Simulation summary

Crystal & Symmetry & Theory & Result \\
\hline
CaRuIrSi2 & I-4m2 & r2SCAN & Ru quadrupolar coupling constant C$_{Q}$ (absolute value) 50.9 MHz; highest nuclear quadrupole resonance frequency of ruthenium 15.3 MHz; iridium electric field gradient (V$_{zz}$) 19.3 ×10²¹ V/m²; electric field gradient asymmetry η at the iridium nucleus 0.00; Ir quadrupolar coupling constant C$_{Q}$ (absolute value) 381 MHz; highest nuclear quadrupole resonance frequency of iridium 191 MHz \\
Y$_{2}$NiIr & Amm2 & r2SCAN & Ir quadrupolar coupling constant C$_{Q}$ (absolute value) 295 MHz; highest nuclear quadrupole resonance frequency of iridium 154 MHz \\
LaIrB & Cmce & r2SCAN & Ir quadrupolar coupling constant C$_{Q}$ (absolute value) 841 MHz; highest nuclear quadrupole resonance frequency of iridium 483 MHz \\
MoPd4Au & Pmmm & r2SCAN & Au quadrupolar coupling constant C$_{Q}$ (absolute value) 32.4 MHz; highest nuclear quadrupole resonance frequency of gold 16.2 MHz \\
CrIr$_{3}$ & P6$_{3}$/mmc & r2SCAN & Ir quadrupolar coupling constant C$_{Q}$ (absolute value) 94.1 MHz; highest nuclear quadrupole resonance frequency of iridium 53.4 MHz \\
HfRh$_{2}$IrB & P4/mmm & r2SCAN & B quadrupolar coupling constant C$_{Q}$ (absolute value) 0.270 MHz; highest nuclear quadrupole resonance frequency of boron 0.135 MHz \\
K$_{2}$HgF$_{6}$ & P$\bar{3}$m1 & r2SCAN & Hg quadrupolar coupling constant C$_{Q}$ (absolute value) 63.2 MHz; highest nuclear quadrupole resonance frequency of mercury 31.6 MHz \\
NaHgPO$_{4}$ & Cmcm & r2SCAN & Hg quadrupolar coupling constant C$_{Q}$ (absolute value) 417 MHz; highest nuclear quadrupole resonance frequency of mercury 215 MHz \\
CsBaHg$_{4}$ & P6/mmm & r2SCAN & Hg quadrupolar coupling constant C$_{Q}$ (absolute value) 229 MHz; highest nuclear quadrupole resonance frequency of mercury 114 MHz \\
Na2Au2Zn & Immm & r2SCAN & Au quadrupolar coupling constant C$_{Q}$ (absolute value) 451 MHz; highest nuclear quadrupole resonance frequency of gold 242 MHz \\
La$_{6}$Ni$_{2}$Ir & P2$_{1}$/c & r2SCAN & Ir quadrupolar coupling constant C$_{Q}$ (absolute value) 221 MHz; highest nuclear quadrupole resonance frequency of iridium 115 MHz \\
SrAu$_{2}$S$_{4}$ & I4$_{1}$/a & r2SCAN & Au quadrupolar coupling constant C$_{Q}$ (absolute value) 324 MHz; highest nuclear quadrupole resonance frequency of gold 164 MHz \\
Ta$_{4}$Ir & I4/m & r2SCAN & Ir quadrupolar coupling constant C$_{Q}$ (absolute value) 435 MHz; highest nuclear quadrupole resonance frequency of iridium 218 MHz \\
Ca4Ir & I41/amd & r2SCAN & Ir quadrupolar coupling constant C$_{Q}$ (absolute value) 217 MHz; highest nuclear quadrupole resonance frequency of iridium 109 MHz \\
NaPr$_{2}$IrO$_{6}$ & P2$_{1}$/c & r2SCAN & Ir quadrupolar coupling constant C$_{Q}$ (absolute value) 565 MHz; highest nuclear quadrupole resonance frequency of iridium 284 MHz \\
SrIrInSn & R3m & r2SCAN & Ir quadrupolar coupling constant C$_{Q}$ (absolute value) 362 MHz; highest nuclear quadrupole resonance frequency of iridium 181 MHz \\
BaHg(SeO$_{4}$)$_{2}$ & R$\bar{3}$ & r2SCAN & Hg quadrupolar coupling constant C$_{Q}$ (absolute value) 31.1 MHz; highest nuclear quadrupole resonance frequency of mercury 15.5 MHz \\
LiBa$_{3}$IrO$_{6}$ & C2/c & r2SCAN & Ir quadrupolar coupling constant C$_{Q}$ (absolute value) 389 MHz; highest nuclear quadrupole resonance frequency of iridium 196 MHz \\
Sr$_{5}$In$_{2}$Ga & Pbam & r2SCAN & Ga quadrupolar coupling constant C$_{Q}$ (absolute value) 23.5 MHz; highest nuclear quadrupole resonance frequency of gallium 12.8 MHz \\
NaHg$_{2}$F$_{8}$ & C2/m & r2SCAN+rVV10 & Hg quadrupolar coupling constant C$_{Q}$ (absolute value) 141 MHz; highest nuclear quadrupole resonance frequency of mercury 71.0 MHz \\
Mg$_{2}$Ir & I4/mmm & r2SCAN & Ir quadrupolar coupling constant C$_{Q}$ (absolute value) 164 MHz; highest nuclear quadrupole resonance frequency of iridium 81.9 MHz \\
Sr$_{2}$AuAl$_{7}$ & P$\bar{4}$m2 & r2SCAN & Au quadrupolar coupling constant C$_{Q}$ (absolute value) 176 MHz; highest nuclear quadrupole resonance frequency of gold 88.2 MHz \\
Ca$_{2}$IrAu & P4/mmm & r2SCAN & Ir quadrupolar coupling constant C$_{Q}$ (absolute value) 268 MHz; highest nuclear quadrupole resonance frequency of iridium 134 MHz; gold electric field gradient (V$_{zz}$) -1.70 ×10²¹ V/m²; electric field gradient asymmetry η at the gold nucleus 0.00; Au quadrupolar coupling constant C$_{Q}$ (absolute value) 22.5 MHz; highest nuclear quadrupole resonance frequency of gold 11.2 MHz \\
LaIrGa$_{5}$ & P4/mmm & r2SCAN & Ir quadrupolar coupling constant C$_{Q}$ (absolute value) 41.1 MHz; highest nuclear quadrupole resonance frequency of iridium 20.5 MHz \\
VAu4 & I4/m & r2SCAN & Au quadrupolar coupling constant C$_{Q}$ (absolute value) 57.1 MHz; highest nuclear quadrupole resonance frequency of gold 28.6 MHz \\
La$_{8}$CoPd$_{2}$ & C2/m & r2SCAN & Pd quadrupolar coupling constant C$_{Q}$ (absolute value) 153 MHz; highest nuclear quadrupole resonance frequency of palladium 45.0 MHz \\
Sr$_{2}$Pd$_{3}$AuAl$_{4}$ & P$\bar{4}$m2 & r2SCAN & Au quadrupolar coupling constant C$_{Q}$ (absolute value) 229 MHz; highest nuclear quadrupole resonance frequency of gold 115 MHz \\
Sr2Ag3AuAl4 & P-4m2 & r2SCAN & Au quadrupolar coupling constant C$_{Q}$ (absolute value) 38.2 MHz; highest nuclear quadrupole resonance frequency of gold 19.1 MHz \\
Sr$_{4}$PdAu & C2/c & r2SCAN+rVV10 & Au quadrupolar coupling constant C$_{Q}$ (absolute value) 79.4 MHz; highest nuclear quadrupole resonance frequency of gold 39.7 MHz \\
Ba$_{2}$AuIn$_{4}$Ge$_{3}$ & P$\bar{4}$m2 & r2SCAN & Au quadrupolar coupling constant C$_{Q}$ (absolute value) 210 MHz; highest nuclear quadrupole resonance frequency of gold 105 MHz \\
Ca2Co2Rh2IrB4 & Fmmm & r2SCAN & Ir quadrupolar coupling constant C$_{Q}$ (absolute value) 453 MHz; highest nuclear quadrupole resonance frequency of iridium 227 MHz \\
MgAuGa$_{3}$ & P2$_{1}$/m & r2SCAN & Au quadrupolar coupling constant C$_{Q}$ (absolute value) 169 MHz; highest nuclear quadrupole resonance frequency of gold 85.0 MHz \\